{"compound": "gaseous SbCl3(SMe2)", "method": "PBE0-D3(BJ)", "shortest Sb-Cl bond in the coordination sphere of the central atom [angstrom]": 2.349, "longest center-to-ligand Sb-Cl distance [angstrom]": 2.378, "Sb-L bond length (L bound through S) [angstrom]": 3.088, "IAO net atomic charge on the central antimony atom [e]": 1.04, "q(Sb) of the central atom from Bader analysis [e]": 1.60}
{"compound": "orthorhombic KAu3Sn3", "space_group": "Pmmn, #59", "system": "r²SCAN geometry, a < b < c setting", "method": "PBEsol + Boltzmann transport with a constant mean free path", "remark": "the same calculation in r2SCAN missed its lab check", "single-band carrier concentration at 295 K from the absolute value of the mean R_H [×10²² cm⁻³]": 8.43, "ratio of Hall mobility to mean free path (in nm) at 295 K [cm2/V·s]": 0.359}
{"compound": "reaction CoCp(CO)2* → Co(cyclo[CCHCHCHCH])(CO)2* + H* on Si-terminated CoSi2(111) precovered with 1.3 Co(Cp) per nm²", "system": "surface cell area 1.49 nm²", "method": "r²SCAN+rVV10//rev-vdW-DF2", "remark": "the same calculation in rev-vdW-DF2 missed its lab check on clean surfaces' barriers", "reverse activation energy relative to the separately adsorbed products [eV]": 0.99, "energy of the activated complex relative to the reactant in the gas phase [eV]": -0.70}
{"compound": "Y,Ce-codoped polar orthorhombic (Pca2_1) ZrO2 with Y on 6.25% and Ce on 3.12% of the cation sites and compensating vacancies on 1.56% of the O sites", "system": "stress-free cell, one SQS of composition Zr29Y2CeO63, uniform +P to -P reversal, polar ↔ spacer layers", "method": "r²SCAN+rVV10", "remark": "not checked against measurements", "energy barrier for polarization reversal [meV per formula unit]": 32.4, "total energy change on polarization reversal with the dopant configuration frozen [meV per formula unit]": 20.0, "spontaneous polarization P_s (half the switched charge along c) [μC cm⁻²]": 45.0}
{"compound": "a free-standing (10-10) film of 8 cation layers cut from wurtzite (P63mc) ZnO", "system": "bare", "method": "one-shot HSE06 on r²SCAN+rVV10 orbitals and geometries", "remark": "this method missed its lab check; the k-mesh can miss a band edge", "depth of the bulk valence band maximum below the average of the two surface vacuum levels [eV]": 7.32}
{"compound": "gaseous TiF4(py)", "system": "name: tetrafluoro(pyridine)titanium", "method": "ωB97M-V without VV10//ωB97X-D3(BJ)", "remark": "not checked against measurements", "average static electronic dipole polarizability [Å^3]": 14.5}
{"compound": "non-crystalline Al2O3 with 7.2 surface OH groups per square nanometer", "system": "reaction C5H9O2* + H2 → tBuCOOH + H* at a full inhibitor layer of pivalic acid (bound by tBuCOOH + OH* → C5H9O2* + H2O; 3.6 per nm²), 1.11 nm² supercell", "method": "HSE06-D3(BJ)//r²SCAN+rVV10", "remark": "r2SCAN+rVV10 missed its lab check on layers' densities and losses; one patch of a glass that a learned potential made; the slab has a lower form", "energy change of reaction from isolated reactants to adsorbed products [eV]": 0.77, "reaction energy from the separated reactants to the separated products [eV]": 2.00, "by-product desorption energy [eV]": 1.23}
{"compound": "lone Rh adatom on an Pt-doped Rh(111) surface (1/4 of top-layer sites substituted)", "method": "RPBE", "remark": "the same calculation in r2SCAN+rVV10 missed its lab check on metal adatoms; functionals disagree on its spin; the added element's arrangement is assumed", "ΔE_ads from the free atom (negative = exothermic) [eV]": -3.562}
{"compound": "gas-phase DEA channel GaH3(NH3) + e⁻ → GaH3⁻ + NH3", "method": "CCSD(T)//ωB97X-D3(BJ)", "remark": "not checked against measurements", "reaction threshold energy from thermochemistry at 0 K [eV]": 0.54}
{"compound": "clean Ag(100) surface after uptake of 18.1 Br atoms/nm²", "system": "1.33 nm² surface cell", "method": "r²SCAN+rVV10", "remark": "a rebuilt layer, which a real surface needn't reach", "mean Bader charge before the modification, lifted surface Ag bonded to 4 Br of the added atoms [e]": -0.02, "mean Bader charge on the modified surface, lifted Ag bonded to 4 added Br [e]": 0.47, "average length of the intact Ag–Ag back bonds before surface modification, for a lifted surface Ag that binds 4 added Br [angstrom]": 2.883, "⟨d_Ag–Ag⟩ of intact back bonds on the modified surface (lifted surface Ag bearing 4 added Br) [angstrom]": 2.971}
{"compound": "clean Cu(111) vs. amorphous Al2O3 with 7.2 OH/nm²", "system": "initial uptake of dichlorobis(cyclopentadienyl)hafnium with no inhibitor, 10 Pa precursor partial pressure", "method": "transition-state theory on optB88-vdW//r²SCAN+rVV10 (no better than guessing on published processes)", "remark": "r2SCAN+rVV10 missed its lab check on sticking probabilities; first steps on ideal surfaces, not a film's selectivity; one patch of a glass that a learned potential made; the limits are for a further step that takes 1 s or no time; the slab has a lower form; this approach missed its lab check on selectivity; uptake on Cu(111) may be too high", "lower limit of log10 r_uptake(Cu(111)) − log10 r_uptake(Al2O3) at 150 °C": -9.2, "lower limit of log10 r_uptake(Cu(111)) − log10 r_uptake(Al2O3) at 250 °C": -10.7, "lower limit of log10 r_uptake(Cu(111)) − log10 r_uptake(Al2O3) at 350 °C": -9.9, "maximum log10 ratio of uptake rates, Cu(111) over Al2O3, at 150 °C (upper bound)": -2.0, "maximum log10 ratio of uptake rates, Cu(111) over Al2O3, at 250 °C (upper bound)": -2.6, "maximum log10 ratio of uptake rates, Cu(111) over Al2O3, at 350 °C (upper bound)": -3.0}
{"compound": "amorphous Ga-Zn oxide (Ga:Zn = 1:2)", "system": "Zn atom (bonded to 4 O; 2.78 Å from the defect) at an O vacancy (charge +2; the missing O was bonded to 2 Ga and 2 Zn; nearest metals Ga at 2.1 Å, Zn at 2.4 Å, Zn at 2.8 Å, Ga at 3.0 Å and Zn at 3.4 Å)", "method": "DFT (r2SCAN)", "remark": "such values missed their lab check; a learned potential made the glass; includes a lasting rearrangement of the glass", "⁶⁷Zn quadrupolar coupling constant C_Q [MHz]": 30.0, "asymmetry parameter η of the electric field gradient tensor": 0.41}
{"compound": "gas-phase reaction e + SiCl2(SH) → SH⁺ + SiCl2 + 2e", "method": "B2GP-PLYP-D3(BJ)//ωB97X-D3(BJ)", "remark": "not checked against measurements", "reaction threshold energy from thermochemistry at 0 K [eV]": 12.32}
{"compound": "rhombohedral ZnInGaO4", "space_group": "R3m, #160", "system": "W atom occupying a Ga lattice site, chemical potentials referenced to the elemental phases", "method": "hybrid DFT (HSE06)", "remark": "a hybrid suits this metal reservoir poorly; not checked against measurements", "midgap formation energy [eV]": -0.49, "favored charge state for the Fermi level at the gap center [e]": 3, "formation energy E_f of the defect with charge +3 for a Fermi level at the top of the valence band [eV]": -5.04, "formation energy E_f of the defect with charge +2 for a Fermi level at the top of the valence band [eV]": -2.96, "formation energy E_f of the defect with charge +1 for a Fermi level at the top of the valence band [eV]": -0.04}
{"compound": "monoclinic HfO2", "space_group": "P21/c", "system": "Si on Hf's site next to interstitial H, charge -1", "method": "DFT (r2SCAN)", "remark": "such values missed their lab check, which had only other elements", "Hf 4f binding energy shift from the defect-free crystal in the initial-state approximation, for one atom 3.4 Å from the defect centre (lower value of 2 site types at this distance) [eV]": -0.33, "initial-state Hf 4f core-level binding energy shift relative to the pristine crystal for an atom 3.4 Å from the defect center (higher value of 2 inequivalent site types at that distance) [eV]": 0.06, "initial-state Hf 4f core-level shift (CLS) in binding energy vs. pristine bulk, mean over 2 atoms 3.5 Å from the defect centre [eV]": -0.38, "Hf 4f initial-state CLS (binding-energy scale, perfect-crystal reference) of one atom at a distance of 3.6 Å from the defect centre [eV]": -0.39}
{"compound": "L12 TiZn3", "method": "rev-vdW-DF2", "phonon cutoff frequency ν_max, excluding LO–TO splitting [1/cm]": 271, "E_ZPE [eV per atom]": 0.029, "phonon entropy at 298 K per mole of formula units [J/(mol K)]": 136.8}
{"compound": "yttrium-doped wurtzite Al0.67Sc0.33N (2.08% of cation sites)", "system": "relaxed lattice parameters and positions (zero stress), one Al31Sc16YN48 SQS, no configurational averaging", "method": "DFT (r2SCAN)", "remark": "the same calculation in r2SCAN+rVV10 missed its lab check", "kt2 (electromechanical coupling) [%]": 20.0}
{"compound": "bare (110) face of tungsten", "system": "reaction HfI4 → HfI3* + I* at a full inhibitor layer of acetic acid (bound by AcOH → C2H3O2* + ½ H2; 7.4 per nm²), less one molecule per cell,, 10 Pa gas pressure, 1.48 nm² cell", "method": "transition-state theory on r²SCAN+rVV10", "remark": "not checked against measurements; the inhibitors move aside, over an unknown barrier; the product can fall back, so it assumes a further step that takes 1 s; with estimated vibrations", "log10 of the net rate per site in s⁻¹ at 150 °C, ignoring competing reactions": -25.7, "log10 of the net rate per site in s⁻¹ at 250 °C, ignoring competing reactions": -23.6, "log10 of the net rate per site in s⁻¹ at 350 °C, ignoring competing reactions": -22.0}
{"compound": "Ir(111) surface alloy with 25 at.% Si in the outermost layer", "method": "r²SCAN+rVV10", "remark": "the added element's arrangement is assumed", "vacuum work function [eV]": 5.41}
{"compound": "alpha-quartz GeO2", "system": "interstitial F atom", "method": "hybrid DFT (HSE06)", "remark": "the guest may have taken a host atom's site; this charge state isn't settled", "nearest-neighbour F–Ge distance, charge state +3 [angstrom]": 1.87, "nearest-neighbour F–Ge distance, charge state +2 [angstrom]": 1.85}
{"compound": "the reaction 4 IrF6(g) + 11 SiH3CH3(g) → Ir4Si5(s) + 6 SiF4(g) + 11 H2(g) + 11 CH4(g)", "method": "optB88-vdW//rev-vdW-DF2", "remark": "this method missed its lab check, putting depositions too far uphill", "E_elec(products) − E_elec(reactants) [eV]": -63.38, "thermodynamic driving force as ΔG of reaction at 200 °C, each gas at 1 bar [eV]": -69.16, "thermodynamic driving force as ΔG of reaction at 300 °C, each gas at 1 bar [eV]": -70.39, "thermodynamic driving force as ΔG of reaction at 400 °C, each gas at 1 bar [eV]": -71.63}
{"compound": "zinc-blende AlAs", "system": "Ga atom occupying an Al lattice site, 1 × 10²⁰ neutral defects per cubic centimeter", "method": "PBEsol (partly with r²SCAN force constants) + T-matrix and Boltzmann transport", "remark": "the same calculation in r2SCAN missed its lab check", "mean phonon-defect scattering rate τ⁻¹ at a frequency of 0.5 THz [ns⁻¹]": 0.0069, "mean phonon-defect scattering rate τ⁻¹ at a frequency of 1 THz [ns⁻¹]": 0.15, "mean phonon-defect scattering rate τ⁻¹ at a frequency of 1.5 THz [ns⁻¹]": 1.3, "mean phonon-defect scattering rate τ⁻¹ at a frequency of 2 THz [ns⁻¹]": 14, "mean phonon-defect scattering rate τ⁻¹ at a frequency of 3 THz [ns⁻¹]": 19, "mean phonon-defect scattering rate τ⁻¹ at a frequency of 4 THz [ns⁻¹]": 13}
{"compound": "amorphous SiO2 with one OH group per six Si atoms (Si36O75H6 model)", "system": "one Xe atom, transition state at the bottleneck of one cell, ring of 9 Si and 9 O atoms, centered 0.57 Å from the nearest atom of the unperturbed glass, shortest contact Xe–H 2.67 Å", "method": "r²SCAN+rVV10", "remark": "the glass is a bond-switching model", "guest harm. vib. freq. (highest, glass fixed) [1/cm]": 150, "harmonic vibrational frequency of the guest's 2nd highest mode with the glass atoms frozen [1/cm]": 110}
{"compound": "a-In–Ga–Zn–O with cation ratio In:Ga:Zn = 1:3:6", "system": "O atom (bonded to 2 Ga and 2 Zn; 2.66 Å from the defect) at an O vacancy holding one H (charge -1; as H on metal; the missing O was bonded to 1 In, 1 Ga and 2 Zn; nearest metals Ga at 1.9 Å, Zn at 2.0 Å, Zn at 2.3 Å, In at 2.9 Å and Zn at 3.5 Å)", "method": "DFT (r2SCAN)", "remark": "such values missed their lab check; a learned potential made the glass; it may ionize in a larger cell; metals trap two of the electrons, and in HSE06 such forms are almost never as stable as charge +1", "C_Q(¹⁷O) [MHz]": -2.99, "asymmetry parameter η of the electric field gradient tensor": 0.78}